Crystal; Space group; Case; Method; Remark; Result; expt.
O₅TaV; P2₁/c; -; r2SCANh; -; calculated band-gap energy 2.94 eV; -
Au₃BaGa₄; P4/mmm; (113) facet; r²SCAN; -; surface energy per unit area 0.77 J/m2; -
C₄LaTh₃; Cm; -; r2SCAN+rVV10; -; average volume per atom 20.8 Å^3/atom; -
BiCu₂S₄Sb; Pmc2₁; -; r2SCAN+D4; -; net magnetization 0.00 μB per atom; -
Bi2O3; Fd-3m; -; HSE06; -; calculated band-gap energy 3.79 eV; Bi2O3 (α, monoclinic, P21/c): band gap 2.85 eV
Cu₅GaSe₈Si₂; P1; (11̄1) facet; r²SCAN; may be polar; surface energy per unit area 0.36 J/m2; -
Ba₂Ca₃N₆Si₂; C2/m; (113̄) facet; r²SCAN; -; surface energy per unit area 0.81 J/m2; -
GeO₃Sn; R3̄; N_O; r2SCAN+rVV10, against HSE06's band edges; -; "energy of the defect's acceptor level (E_VBM = 0) 0.60 eV; N defect level depth (deepest level) 0.60 eV"; -
Cd2Sn3S8; R-3m; -; HSE06+D3; -; average volume per atom 22.3 Å^3/atom; -
AlN₄Zr₆; Cmcm; -; r²SCAN; -; average volume per atom 14.4 Å^3/atom; -
Al₂As₄BeSi; I4̄; (100) facet, slab: large; the study of adsorption in HSE06 (starting from r2SCAN's structures); -; adsorption energy E_ads of CO calculated with the HSE06 hybrid functional -0.90 eV; -
Ir3In6Te; Fmm2; (010) surface; r²SCAN; -; work function 4.15 eV; -
Hf₅N₈RbZr₂; P6̄m2; -; r²SCAN; -; calculated band-gap energy 0.00 eV; -
barite-type strontium sulfate; -; -; HSE06; -; calculated direct gap Eg^dir 8.16 eV; -
NaWO3; P-1; -; r²SCAN; -; formation energy per atom -2.26 eV atom⁻¹; -
rhombohedral gallium fluoride; -; -; HSE06; -; calculated direct gap Eg^dir 7.90 eV; band gap 9.6 eV (rhombohedral)
CoGe₂ (cobalt digermanide); I4/mcm; (110) facet, slab: large; r²SCAN; -; "r²SCAN adsorption energy of COOH -0.59 eV; r²SCAN adsorption energy of HCOO -1.21 eV; r2SCAN adsorption energy difference (COOH minus HCOO) 0.62 eV"; -
Ca4Ni3O10; C2/m; -; r²SCAN; -; formation energy per atom -1.91 eV atom⁻¹; -
Li2MgGeSe4; I-4; -; r²SCAN; -; "ρ 3.63 g/cm3; energy above the convex hull of competing phases -5 meV/atom; atomization energy per atom 3.42 eV atom⁻¹"; Li2MgGeSe4 (orthorhombic): density 3.686 g/cm³ (single crystal, 153 K, calculated from X-ray cell)
AsB₃P₂; Cmc2₁; -; r2SCAN+rVV10; -; "elastic shear modulus 162 GPa; Young's modulus 365 GPa"; -
Sc2Co3Al9; C2/c; (11-1) surface, no spin; r²SCAN; -; surface energy per unit area 2.02 J/m2; -
Rh₃Sr₂; Cmce; (010) facet, slab: large; the study of adsorption in BEEF-vdW (on RPBE's structures); -; "BEEF-vdW ensemble uncertainty in the H adsorption energy 0.08 eV; standard deviation σ_BEEF of the binding energy of adsorbed CH₃ 0.18 eV; BEEF-vdW ensemble uncertainty in the adsorption energy difference between H and CH₃ 0.24 eV"; -
As₄Rh₆Sr; P6̄m2; Hᵢ; LDA; -; "binding energy for single-H insertion -0.41 eV; lattice volume expansion due to a single hydrogen interstitial 3.1 Å^3; change in the cell's net magnetic moment due to a single hydrogen interstitial 0.00 μB"; -
RbBaZrNbO6; F-43m; -; a fit to the RPA's screening (on r2SCAN's bands); -; reciprocal screening length 1.41 Å⁻¹; -